First-principles data

crystal; space group; theory; Re εr at 633 nm wavelength; absorptive part ε2 of the complex permittivity for 633 nm light
YNi5Sn2; Immm; DFT-r2SCAN; -5.1; 12
BaRhGe2; Cmcm; DFT-r2SCAN; -3.0; 11